Calculated properties

| Formula | Symmetry | Theory | Remark | net magnetic moment μ [μ_B/atom] |
|---|---|---|---|---|
| triclinic RuTa8Ti7C16 | P-1 | r²SCAN | - | 0.00 |
| orthorhombic NbTaO5 | Pnma | r²SCAN | - | 0.00 |
| ZrNi3Ge2 | C2/m | r²SCAN | the magnetic order is undecided | 0.00 |
| tetragonal IrK3O4 | I4/mmm | r²SCAN | the magnetic order is undecided | 0.25 |
| Sr2PbO4 | Pbam | HSE06 | - | 0.00 |
| orthorhombic perovskite RhSrO3 | - | r²SCAN | - | 0.20 |
| cubic Al31SbN32 | P-43m | r²SCAN | - | 0.00 |
| monoclinic TiMnNdCaO6 | Pc | r²SCAN | 4f moments left out | 0.00 |
| LiMgIn | P3m1 | r²SCAN | - | 0.00 |
| orthorhombic NbSeS | Pnma | r²SCAN+rVV10 | the magnetic order is undecided | 0.29 |
| Ta2Si | Pnma | r²SCAN | - | 0.00 |
| triclinic VS2I2 | P-1 | r²SCAN+D4 | - | 0.00 |
| monoclinic ScSr2SbO6 | P21/c | HSE06 | - | 0.00 |
| HoBiTe3 | R3m | r²SCAN+rVV10 | 4f moments left out | 0.00 |
| tetragonal CuPr2BaO5 | P4/mbm | r²SCAN+rVV10 | 4f moments left out; the magnetic order is undecided | 0.11 |
| triclinic Li2Mn2P3O12 | P-1 | r²SCAN+U | - | 0.00 |
| tetragonal ScGeSe | P4/nmm | r²SCAN+rVV10 | - | 0.00 |
| Hf3P | P42/n | r²SCAN | - | 0.00 |
| LaGaTe2 | Cmcm | r²SCAN+rVV10 | - | 0.00 |
| trigonal Ga2MgH8 | P-3m1 | r²SCAN+rVV10 | - | 0.00 |
| Ag3BiTe4 | P-1 | r²SCANh | - | 0.00 |
| tetragonal MgNa2GeO4 | I-4 | HSE06 | - | 0.00 |
| galena (PbS) | Fm-3m | r²SCAN+rVV10 | - | 0.00 |
| cubic Sn3Ni8Mn5 | Pm-3m | r²SCAN | - | 1.44 |
| tetragonal Li2GeN2 | I-42d | r²SCAN | - | 0.00 |
| rhombohedral SnMgN2 | R-3m | r²SCAN+rVV10 | - | 0.00 |
| monoclinic SnNa3Sb3 | Cm | r²SCAN+rVV10 | - | 0.00 |
| monoclinic MnNi3Na6Sb2O12 | P2 | r²SCAN+U | the magnetic order is undecided | 0.12 |
| orthorhombic FeTiP | Pnma | r²SCAN | - | 0.00 |
| monoclinic Rh3Ca2Si5 | C2/c | r²SCAN | - | 0.00 |
| rhombohedral Al3AgLa2 | R-3m | r²SCAN | - | 0.00 |
| orthorhombic PtBi3O7 | C2221 | r²SCAN+rVV10 | - | 0.00 |